With harmonic transition-state theory on rev-vdW-DF2, we obtain for the reaction Mo(N(CH3)2)4* → Mo(N(CH3)2)3* + N(CH3)2* on Mo(110) precovered with 11.4 H per nm² (surface cell area 1.75 nm²) (remark: this method missed its lab check on clean surfaces' barriers; may be too fast, as any rise to the separated fragments isn't counted) a log10 of the forward rate constant in s⁻¹ (200 °C) of 10.8, a log10 of the forward rate constant in s⁻¹ (300 °C) of 11.0, a log10 of the forward rate constant in s⁻¹ (400 °C) of 11.2 and a log10 of the reaction probability per collision from the gas (300 °C, if the layer doesn't block it) of 0.0.

Calculations on the reaction AlH2* + CuCl* → AlH2Cl* + Cu* on Cu(111) with harmonic transition-state theory on r2SCAN+rVV10//rev-vdW-DF2 (remark: the same calculation in rev-vdW-DF2 missed its lab check on barriers; the saddle is only one stage's, and another may be higher; a lower minimum lies just before the saddle; DFT didn't follow the whole path) yield a log10 of the forward rate constant in s⁻¹ (200 °C, per site at unit coverages) of 13.0, a log10 of the forward rate constant in s⁻¹ (300 °C, per site at unit coverages) of 13.0 and a log10 of the forward rate constant in s⁻¹ (400 °C, per site at unit coverages) of 12.9.

With harmonic transition-state theory on optB88-vdW//rev-vdW-DF2, we obtain for SiF(ads) + H(ads) → HF(ads) + Si(ads) on Si-terminated TaSi2(10-12) (remark: the same calculation in rev-vdW-DF2 missed its lab check on barriers) a log10 of the forward rate constant in s⁻¹ (200 °C, per site at unit coverages) of -9.9, a log10 of the forward rate constant in s⁻¹ (300 °C, per site at unit coverages) of -5.9, a log10 of the forward rate constant in s⁻¹ (400 °C, per site at unit coverages) of -3.0 and a log10 of the backward rate constant in s⁻¹ (300 °C, per site at unit coverages) of 5.9.

With harmonic transition-state theory on rev-vdW-DF2, we obtain for the reaction CH2CC* → CHCC* + H* on Al/Sc-terminated Al3Sc(111) (remark: this method missed its lab check on barriers) a log10 of the forward rate constant in s⁻¹ (200 °C) of 8.6, a log10 of the forward rate constant in s⁻¹ (300 °C) of 9.3, a log10 of the forward rate constant in s⁻¹ (400 °C) of 9.8 and a log10 of the backward rate constant in s⁻¹ (300 °C, per site at unit coverages) of 5.7.

With harmonic transition-state theory on RPBE//rev-vdW-DF2, we obtain for CO dissociation (CO* → C* + O*) on Rh(111) with atomic carbon preadsorbed at 4.0 nm⁻² (surface cell area 1.01 nm²) (remark: the layer rearranges into a higher form than its reference, and a lower one may exist) a log10 of the forward rate constant in s⁻¹ (200 °C) of -25.7, a log10 of the forward rate constant in s⁻¹ (300 °C) of -19.2, a log10 of the forward rate constant in s⁻¹ (400 °C) of -14.6, a log10 of the backward rate constant in s⁻¹ (300 °C, per site at unit coverages) of -0.7 and a log10 of the reaction probability per collision from the gas (300 °C, if the layer doesn't block it) of -23.0.

Calculations on the dissociation of adsorbed Al(C2H5)3 into adsorbed Al(C2H5)2 and C2H5 on mixed Al/Ni-terminated NiAl(110) precovered with 12.8 aluminum atoms per nm² (surface cell area 0.94 nm²) with harmonic transition-state theory on rev-vdW-DF2 (remark: this method missed its lab check on clean surfaces' barriers; an adsorbed state may be short-lived; no saddle, as the path falls straight to the products; may be too fast, as any rise to the separated fragments isn't counted) yield a log10 of the forward rate constant in s⁻¹ (200 °C) of 12.4, a log10 of the forward rate constant in s⁻¹ (300 °C) of 12.4 and a log10 of the forward rate constant in s⁻¹ (400 °C) of 12.4.

With harmonic transition-state theory on RPBE//rev-vdW-DF2, we obtain for the surface reaction RuO4_ads → RuO3_ads + O_ads on single-crystal Ru(10-11) (remark: it probably has a faster way to split) a log10 of the forward rate constant in s⁻¹ (200 °C) of 11.9, a log10 of the forward rate constant in s⁻¹ (300 °C) of 12.0, a log10 of the forward rate constant in s⁻¹ (400 °C) of 12.1, a log10 of the backward rate constant in s⁻¹ (300 °C, per site at unit coverages) of 9.3 and a log10 of the reaction probability per collision from the gas (300 °C) of 0.0.

With harmonic transition-state theory on r2SCAN+rVV10//rev-vdW-DF2, we obtain for *N2H4 + *I → *NH2NH + *HI on the mixed N/Ti-terminated TiN(100) surface (remark: the same calculation in rev-vdW-DF2 missed its lab check on barriers; a lower minimum lies just before the saddle) a log10 of the forward rate constant in s⁻¹ (200 °C, per site at unit coverages) of -3.1, a log10 of the forward rate constant in s⁻¹ (300 °C, per site at unit coverages) of -0.1 and a log10 of the forward rate constant in s⁻¹ (400 °C, per site at unit coverages) of 2.0.

With harmonic transition-state theory on r2SCAN+rVV10//rev-vdW-DF2, we obtain for the reaction CH2NC(a) → CHNC(a) + H(a) on δ-Ni2Si(100), Ni termination, b < a < c axis convention (remark: the same calculation in rev-vdW-DF2 missed its lab check on barriers) a log10 of the forward rate constant in s⁻¹ (200 °C) of 5.1, a log10 of the forward rate constant in s⁻¹ (300 °C) of 6.4, a log10 of the forward rate constant in s⁻¹ (400 °C) of 7.3 and a log10 of the backward rate constant in s⁻¹ (300 °C, per site at unit coverages) of 10.4.

With harmonic transition-state theory on r2SCAN+rVV10//rev-vdW-DF2, we obtain for the reaction cyclo[CCCH2CH2CCCH2CH2]* + O* → cyclo[CCCH2CH2CCCH2CH]* + OH* on Ir(211) (remark: the same calculation in rev-vdW-DF2 missed its lab check on barriers) a log10 of the forward rate constant in s⁻¹ (200 °C, per site at unit coverages) of -3.3, a log10 of the forward rate constant in s⁻¹ (300 °C, per site at unit coverages) of -0.4, a log10 of the forward rate constant in s⁻¹ (400 °C, per site at unit coverages) of 1.6 and a log10 of the backward rate constant in s⁻¹ (300 °C, per site at unit coverages) of -2.7.

Calculations on Si3H8* dissociation into SiH3SiHSiH3* and H* on the Si-terminated (112) surface of tetragonal MoSi2 with 12.1 preadsorbed O atoms per nm² (surface cell area 1.24 nm²) with harmonic transition-state theory on optB88-vdW//rev-vdW-DF2 (remark: the same calculation in rev-vdW-DF2 missed its lab check on clean surfaces' barriers; the surface itself rearranges; the layer has a lower arrangement that the search missed; may include a further rebuilding of the surface) yield a log10 of the forward rate constant in s⁻¹ (200 °C) of -1.0, a log10 of the forward rate constant in s⁻¹ (300 °C) of 1.4, a log10 of the forward rate constant in s⁻¹ (400 °C) of 3.1 and a log10 of the backward rate constant in s⁻¹ (300 °C, per site at unit coverages) of 0.9.

Calculations on N2* cracking to 2 atomic N* on a CoAl(110) slab with an Al/Co mixed termination with harmonic transition-state theory on rev-vdW-DF2 (remark: this method missed its lab check on barriers) yield a log10 of the forward rate constant in s⁻¹ (200 °C) of -9.8, a log10 of the forward rate constant in s⁻¹ (300 °C) of -6.0, a log10 of the forward rate constant in s⁻¹ (400 °C) of -3.3, a log10 of the backward rate constant in s⁻¹ (300 °C, per site at unit coverages) of -10.7 and a log10 of the reaction probability per collision from the gas (300 °C) of -13.8.

Calculations on the dissociation step *CH3C(CH)NC → *CH3CCH + *CN on the (111) facet of NiSi terminated by both Ni and Si with harmonic transition-state theory on rev-vdW-DF2 (remark: this method missed its lab check on barriers; the surface itself rearranges) yield a log10 of the forward rate constant in s⁻¹ (200 °C) of 5.2, a log10 of the forward rate constant in s⁻¹ (300 °C) of 6.7 and a log10 of the forward rate constant in s⁻¹ (400 °C) of 7.7.

With harmonic transition-state theory on rev-vdW-DF2, we obtain for SiH3SiH2SiH2(ads) → SiH3SiH2(ads) + SiH2(ads) on Mo3Si(110) with Si termination (remark: this method missed its lab check on barriers; an adsorbate has partly split; further bonds break past the saddle) a log10 of the forward rate constant in s⁻¹ (200 °C) of 9.4, a log10 of the forward rate constant in s⁻¹ (300 °C) of 9.8, a log10 of the forward rate constant in s⁻¹ (400 °C) of 10.1 and a log10 of the backward rate constant in s⁻¹ (300 °C, per site at unit coverages) of 2.5.

Calculations on the Langmuir–Hinshelwood step H2* + F* → HF* + H* on Al/Rh-terminated RhAl(110) with harmonic transition-state theory on optB88-vdW//rev-vdW-DF2 (remark: the same calculation in rev-vdW-DF2 missed its lab check on barriers) yield a log10 of the forward rate constant in s⁻¹ (200 °C, per site at unit coverages) of 4.7, a log10 of the forward rate constant in s⁻¹ (300 °C, per site at unit coverages) of 6.1, a log10 of the forward rate constant in s⁻¹ (400 °C, per site at unit coverages) of 7.1 and a log10 of the backward rate constant in s⁻¹ (300 °C, per site at unit coverages) of 11.8.

With harmonic transition-state theory on optB88-vdW//rev-vdW-DF2, we obtain for CH3NCH2* → CH3NCH* + H* on the Al-terminated θ-CuAl2(001) surface (remark: the same calculation in rev-vdW-DF2 missed its lab check on barriers) a log10 of the forward rate constant in s⁻¹ (200 °C) of 2.0, a log10 of the forward rate constant in s⁻¹ (300 °C) of 4.0, a log10 of the forward rate constant in s⁻¹ (400 °C) of 5.5, a log10 of the backward rate constant in s⁻¹ (300 °C, per site at unit coverages) of 7.8 and a log10 of the reaction probability per collision from the gas (300 °C) of 0.0.

With harmonic transition-state theory on RPBE//rev-vdW-DF2, we obtain for the reaction Al(CH3)2Cl* + TiI4* → Al(CH3)2ClI* + TiI3* on Al-terminated Al3Ti(110) (remark: an adsorbate has partly split; close to its periodic image, so may depend on the cell's size; only an estimate, as no saddle converged) a log10 of the forward rate constant in s⁻¹ (200 °C, per site at unit coverages) of 7.9, a log10 of the forward rate constant in s⁻¹ (300 °C, per site at unit coverages) of 8.6 and a log10 of the forward rate constant in s⁻¹ (400 °C, per site at unit coverages) of 9.1.

Calculations on the reaction AlH(N(CH3)2)2* → Al(N(CH3)2)2* + H* on Al-terminated RuAl(100) with harmonic transition-state theory on rev-vdW-DF2 (remark: this method missed its lab check on barriers) yield a log10 of the forward rate constant in s⁻¹ (200 °C) of 1.3, a log10 of the forward rate constant in s⁻¹ (300 °C) of 3.5, a log10 of the forward rate constant in s⁻¹ (400 °C) of 5.0, a log10 of the backward rate constant in s⁻¹ (300 °C, per site at unit coverages) of 11.1 and a log10 of the reaction probability per collision from the gas (300 °C) of 0.0.

Calculations on *CHNH → *CNH + *H on NbSi2(10-12) (Si-terminated) with harmonic transition-state theory on optB88-vdW//rev-vdW-DF2 (remark: the same calculation in rev-vdW-DF2 missed its lab check on barriers) yield a log10 of the forward rate constant in s⁻¹ (200 °C) of 2.8, a log10 of the forward rate constant in s⁻¹ (300 °C) of 4.6, a log10 of the forward rate constant in s⁻¹ (400 °C) of 5.9 and a log10 of the backward rate constant in s⁻¹ (300 °C, per site at unit coverages) of 2.6.

With harmonic transition-state theory on RPBE//rev-vdW-DF2, we obtain for CH3CH(CH3)OH(ads) → CH3CH(CH3)O(ads) + H(ads) on Al-terminated γ-TiAl(110) a log10 of the forward rate constant in s⁻¹ (200 °C) of 8.6, a log10 of the forward rate constant in s⁻¹ (300 °C) of 9.4, a log10 of the forward rate constant in s⁻¹ (400 °C) of 9.9, a log10 of the backward rate constant in s⁻¹ (300 °C, per site at unit coverages) of 1.3 and a log10 of the reaction probability per collision from the gas (300 °C) of -5.2.

With harmonic transition-state theory on r2SCAN+rVV10//rev-vdW-DF2, we obtain for the reaction Al(CH3)3Cl* + Ir(CO)3* → Ir(CH3)(CO)3* + Al(CH3)2Cl* on the Al/Ir-terminated IrAl(110) surface (remark: the same calculation in rev-vdW-DF2 missed its lab check on barriers; only an estimate, as no saddle converged) a log10 of the forward rate constant in s⁻¹ (200 °C, per site at unit coverages) of 2.1, a log10 of the forward rate constant in s⁻¹ (300 °C, per site at unit coverages) of 3.7, a log10 of the forward rate constant in s⁻¹ (400 °C, per site at unit coverages) of 4.8 and a log10 of the backward rate constant in s⁻¹ (300 °C, per site at unit coverages) of -3.9.

Calculations on the decomposition SiF2* → SiF* + F* over Si-terminated IrSi(011), indexed with b < a < c with harmonic transition-state theory on rev-vdW-DF2 (remark: this method missed its lab check on barriers) yield a log10 of the forward rate constant in s⁻¹ (200 °C) of 7.9, a log10 of the forward rate constant in s⁻¹ (300 °C) of 8.7, a log10 of the forward rate constant in s⁻¹ (400 °C) of 9.3, a log10 of the backward rate constant in s⁻¹ (300 °C, per site at unit coverages) of 9.7 and a log10 of the reaction probability per collision from the gas (300 °C) of 0.0.

With harmonic transition-state theory on RPBE//rev-vdW-DF2, we obtain for the CHCCHCHCHC_ads → CCHCHCHC_ads + CH_ads step on the Ru/Si-terminated surface of CsCl-type RuSi(110) (remark: the barrier may be too low, as DFT didn't follow the whole path) a log10 of the forward rate constant in s⁻¹ (200 °C) of -4.4, a log10 of the forward rate constant in s⁻¹ (300 °C) of -1.4, a log10 of the forward rate constant in s⁻¹ (400 °C) of 0.8 and a log10 of the backward rate constant in s⁻¹ (300 °C, per site at unit coverages) of 5.3.

Calculations on the elementary step Mo(NH2)Br* + H* → Mo(NH2)* + HBr* on β-Mo2N(001) with mixed Mo/N termination with harmonic transition-state theory on r2SCAN+rVV10//rev-vdW-DF2 (remark: the same calculation in rev-vdW-DF2 missed its lab check on barriers; the program warned about an electronic state; the saddle is only one stage's, and another may be higher; DFT didn't follow the whole path) yield a log10 of the forward rate constant in s⁻¹ (200 °C, per site at unit coverages) of -17.3, a log10 of the forward rate constant in s⁻¹ (300 °C, per site at unit coverages) of -11.9 and a log10 of the forward rate constant in s⁻¹ (400 °C, per site at unit coverages) of -8.1.

Calculations on the surface reaction Ta(CH3)(NH)Cl2(a) → Ta(CH3)NCl2(a) + H(a) on the N termination of ε-TaN(10-11) with harmonic transition-state theory on r2SCAN+rVV10//rev-vdW-DF2 (remark: the same calculation in rev-vdW-DF2 missed its lab check on barriers; the barrier may be far too high, as the path may not begin at the reactant's lowest pose) yield a log10 of the forward rate constant in s⁻¹ (200 °C) of 4.4, a log10 of the forward rate constant in s⁻¹ (300 °C) of 6.1, a log10 of the forward rate constant in s⁻¹ (400 °C) of 7.4 and a log10 of the backward rate constant in s⁻¹ (300 °C, per site at unit coverages) of -2.1.

With harmonic transition-state theory on optB88-vdW//rev-vdW-DF2, we obtain for the reaction Ta(CH3)3Cl2* + AlI2* → Ta(CH3)3Cl* + AlClI2* on Al-terminated Al3Ta(110) (remark: the same calculation in rev-vdW-DF2 missed its lab check on barriers; an adsorbed state has a lower form, perhaps behind a barrier; only an estimate, as no saddle converged) a log10 of the forward rate constant in s⁻¹ (200 °C, per site at unit coverages) of 10.5, a log10 of the forward rate constant in s⁻¹ (300 °C, per site at unit coverages) of 11.0 and a log10 of the forward rate constant in s⁻¹ (400 °C, per site at unit coverages) of 11.3.

With harmonic transition-state theory on r2SCAN+rVV10//rev-vdW-DF2, we obtain for scission of CH3F* into CH3* and F* on Si-terminated MnP-type RhSi(011) (cell axes ordered b < a < c) (remark: the same calculation in rev-vdW-DF2 missed its lab check on barriers; a structure isn't fully relaxed) a log10 of the forward rate constant in s⁻¹ (200 °C) of 8.4, a log10 of the forward rate constant in s⁻¹ (300 °C) of 9.2, a log10 of the forward rate constant in s⁻¹ (400 °C) of 9.7, a log10 of the backward rate constant in s⁻¹ (300 °C, per site at unit coverages) of -15.0 and a log10 of the reaction probability per collision from the gas (300 °C) of -2.4.

With harmonic transition-state theory on rev-vdW-DF2, we obtain for CN* → C* + N* on Ni(111) (remark: this method missed its lab check on barriers) a log10 of the forward rate constant in s⁻¹ (200 °C) of -6.9, a log10 of the forward rate constant in s⁻¹ (300 °C) of -3.5, a log10 of the forward rate constant in s⁻¹ (400 °C) of -1.1 and a log10 of the backward rate constant in s⁻¹ (300 °C, per site at unit coverages) of 1.0.

With harmonic transition-state theory on optB88-vdW//rev-vdW-DF2, we obtain for CH3CH* + O* → CH3C* + OH* on Co(0001) (remark: the same calculation in rev-vdW-DF2 missed its lab check on barriers) a log10 of the forward rate constant in s⁻¹ (200 °C, per site at unit coverages) of 2.6, a log10 of the forward rate constant in s⁻¹ (300 °C, per site at unit coverages) of 4.5, a log10 of the forward rate constant in s⁻¹ (400 °C, per site at unit coverages) of 5.9 and a log10 of the backward rate constant in s⁻¹ (300 °C, per site at unit coverages) of 1.5.